First-principles data

With r2SCAN+rVV10//rev-vdW-DF2, we obtain for Me-amd adsorbed on Ru/Si-terminated CsCl-type RuSi(110) (Me-amd: N,N'-dimethylacetamidinate) (remark: the same calculation in rev-vdW-DF2 missed its lab check) a formation energy (gas-phase references: CH4, NH3, H2) of 3.63 eV.
Calculations on the gas-phase dissociative ionization e⁻ + ReO3Me → ReO3⁺ + CH3 + 2 e⁻ with B2GP-PLYP-D3(BJ)//ωB97X-D3(BJ) (remark: not checked against measurements) yield a 0 K thermochemical threshold energy of 13.75 eV.
Calculations on SiMe2(NMe2)2 adsorbed on bare RuO2(110) (molecularly adsorbed at 0.85 per nm²) with r2SCAN+rVV10 (remark: the slab's magnetism is unchecked; the slab's magnetism is probably much exaggerated; at best metastable, as a reacted form is lower in r2SCAN+rVV10) yield a shortest N-Ru bond length between adsorbate and surface of 2.35 Å, a largest change in Si-N bond length on adsorption of 0.106 Å, a largest change in C-N bond length on adsorption of 0.047 Å and a largest change in Si-C bond length on adsorption of -0.018 Å.
With HSE06 on r2SCAN geometries, we obtain for interstitial Na at the Si core of the basal 90° Shockley partial in SiC (silicon carbide) (No. 186) (4H polytype, Burgers vector 1/3⟨1-100⟩, line along ⟨11-20⟩, glide plane (0001), core structure: glide set, with the double-period reconstruction, one defect per 12.3 Å of line) (remark: not checked against measurements) a most stable charge state at the dislocation core with the Fermi level at mid-gap of 1 e and a most stable charge state in the bulk with the Fermi level at mid-gap of 1 e.
With HSE06+rVV10 on r2SCAN+rVV10 geometries, we obtain for single Mn adatom on a free-standing pristine 1H-MoTe2 monolayer (remark: not checked against measurements; a trap on the path costs more to leave) a ΔE‡ for passage through the sheet, relative to the landing site of 1.13 eV.
With one-shot HSE06 on r2SCAN+rVV10 orbitals and geometries, we obtain for a slab model of the monoclinic ZrO2 (110) surface (P21/c, free-standing, 8 cation layers) (relaxed in-plane lattice parameters, as-cut surface areas, clean surfaces) (remark: not checked against measurements; the k-mesh can miss a band edge) a mean IE of the two faces of 6.94 eV, an EA (average of both surfaces) of 1.51 eV and a calculated band gap (counting any surface states) of 5.43 eV.
With r2SCAN on HSE06 geometries, we obtain for the Pd–H complex (Pd_Si–H_i) in diamond cubic silicon (charge 0, spin 1/2, about C1 symmetry, nucleus: Si with 1 H at 1.70 Å, 3 Si at 2.32 to 2.37 Å and 1 Pd at 2.44 Å, 4.04 Å from the atom with the most spin) (remark: the isotropic part lacks core polarization) an isotropic part of the ²⁹Si hyperfine tensor of -22.8 MHz and an anisotropic HF interaction constant b for ²⁹Si (defined by A∥ = a + 2b) of -11.2 MHz.
With harmonic transition-state theory on rev-vdW-DF2, we obtain for the elementary step SiCl2I* + * → SiClI* + Cl* on NiSi2(111) with Si termination (remark: this method missed its lab check on barriers) a base-10 logarithm of the forward reaction rate constant in s⁻¹ at 200 °C of 4.2, a base-10 logarithm of the forward reaction rate constant in s⁻¹ at 300 °C of 5.7, a base-10 logarithm of the forward reaction rate constant in s⁻¹ at 400 °C of 6.7 and a log₁₀(k_−1/s⁻¹), reverse step, per site with θ = 1 for each reacting adsorbate, T = 300 °C of 5.0.
Calculations on the reaction RuCp2* → Ru(cyclo[CCHCHCHCH])(Cp)* + H* on Al-terminated RuAl(100) with harmonic transition-state theory on RPBE//rev-vdW-DF2 (remark: the barrier may be too low, as DFT didn't follow the whole path) yield a log₁₀(k_−1/s⁻¹), reverse step, per site with θ = 1 for each reacting adsorbate, T = 300 °C of -6.0 and a reactive sticking coefficient at 300 °C (log10) of -15.6.
Calculations on Ta on the Si site in zinc-blende Si0.5Ge0.5 (No. 216) (ordered alloy, total magnetic moment 0 μB for q = +1 and 1 μB for q = 0, metastable configuration for q = +1) with r²SCAN (remark: one charge would lose its carrier to a band; this method missed its lab check) yield a donor level (+1/0) above Ev of -0.02 eV and a donor ionization energy (+1/0) of 0.80 eV.
With LAK on r2SCAN geometries, we obtain for a Ga atom (bonded to 4 O at 1.77 to 1.92 Å) in amorphous phase of InGaZnO4 (270 K/ps quench) (defect-free, melt-quenched sample 5) (remark: such values missed their lab check; a learned potential made the glass) a nuclear quadrupole coupling constant C_Q of ⁷¹Ga of 28.2 MHz.
With r2SCAN+rVV10, we obtain for the etch step *Mo + *F → MoF(g) (the Mo is an adatom, and takes F from the terrace) on Mo(110) bearing 0.9 terrace F per nm² (1.12 nm² supercell) a ZPVE correction to the reaction barrier of -0.01 eV.